{"compound": "amorphous Si3N4 with F and NH surface densities of 4.3 and 4.3 nm⁻², respectively", "system": "(dimethylamino)trimethylsilane adsorbed, slab cell with a surface area of 1.16 nm²", "method": "ωB97M-V//r2SCAN+rVV10", "remark": "not checked against measurements; one patch of a glass that a learned potential made; the slab has a lower form", "energy of molecular adsorption, with negative values meaning bound [eV]": -0.82}
{"compound": "amorphous Al2O3 with 7.2 OH/nm²", "system": "Mo(C6H6)2 adsorbed on a full inhibitor layer of acetic acid (bound by AcOH + OH* → C2H3O2* + H2O; 5.4 per nm²), less one molecule per cell,, slab cell with a surface area of 1.11 nm²", "method": "HSE06-D3(BJ)//r2SCAN+rVV10", "remark": "not checked against measurements; a structure isn't fully relaxed; one patch of a glass that a learned potential made; the reference layer relaxed to a lower form; the slab has a lower form", "energy of molecular adsorption, with negative values meaning bound [eV]": -0.79}
{"compound": "amorphous SiO2 with 4.1 OH/nm²", "system": "ethanethiol adsorbed, slab cell with a surface area of 1.45 nm²", "method": "optB88-vdW//r2SCAN+rVV10", "remark": "not checked against measurements; one patch of a glass that a learned potential made; the slab has a lower form", "energy of molecular adsorption, with negative values meaning bound [eV]": -0.97}
{"compound": "bare Ru(0001)", "system": "MoO2Cl2 adsorbed on a full inhibitor layer of butylphosphonic acid (bound by BuPO3H2 → PC4H10O3* + ½ H2; 5.7 per nm²), 1.57 nm² cell", "method": "optB88-vdW//r2SCAN+rVV10", "remark": "not checked against measurements; the adsorbed precursor is ionized, so this holds only at about one per cell; the reference layer relaxed to a lower form", "energy of molecular adsorption, with negative values meaning bound [eV]": -0.91}
{"compound": "Mo (110), bare", "system": "acetone adsorbed, slab cell with a surface area of 1.12 nm²", "method": "rev-vdW-DF2//r2SCAN+rVV10", "remark": "this method missed its lab check on desorption; the adsorbed molecule has a nearly broken bond", "energy of molecular adsorption, with negative values meaning bound [eV]": -1.91}
{"compound": "TiN(100) (clean surface)", "system": "trimethoxy(phenyl)silane adsorbed, slab cell with a surface area of 1.16 nm²", "method": "optB88-vdW//r2SCAN+rVV10", "remark": "not checked against measurements; crowded by its periodic images", "energy of molecular adsorption, with negative values meaning bound [eV]": -2.27}
{"compound": "amorphous HfO2 with 6.7 OH/nm²", "system": "tricarbonyl(trimethylenemethane)ruthenium adsorbed on a full inhibitor layer of butanethiol (bound by BuSH + OH* → C4H9S* + H2O; 3.3 per nm²), slab cell with a surface area of 1.19 nm²", "method": "rev-vdW-DF2//r2SCAN+rVV10", "remark": "not checked against measurements; one patch of a glass that a learned potential made", "energy of molecular adsorption, with negative values meaning bound [eV]": -0.55}
{"compound": "Cu (111), bare", "system": "methoxo(methyl)bis(methylcyclopentadienyl)hafnium adsorbed on a full inhibitor layer of pyridine (bound by pyridine → C5H4N* + ½ H2; 4.7 per nm²), slab cell with a surface area of 1.48 nm²", "method": "rev-vdW-DF2//r2SCAN+rVV10", "remark": "not checked against measurements", "energy of molecular adsorption, with negative values meaning bound [eV]": -0.61}
{"compound": "bare W(110)", "system": "MoF6 adsorbed on a full inhibitor layer of pyridine (bound by pyridine → C5H4N* + ½ H2; 4.7 per nm²), 1.48 nm² cell", "method": "r2SCAN+rVV10", "remark": "not checked against measurements; the adsorbed precursor is ionized, so this holds only at about one per cell", "energy of molecular adsorption, with negative values meaning bound [eV]": -2.16}
{"compound": "amorphous TiO2 with 4.1 OH per nm²", "system": "HfCl4 adsorbed on a full inhibitor layer of acetylacetone (enol) (bound by Hacac + OH* → C5H7O2* + H2O; 2.0 per nm²), 1.46 nm² cell", "method": "HSE06-D3(BJ)//r2SCAN+rVV10", "remark": "not checked against measurements; one patch of a glass that a learned potential made", "energy of molecular adsorption, with negative values meaning bound [eV]": -2.18}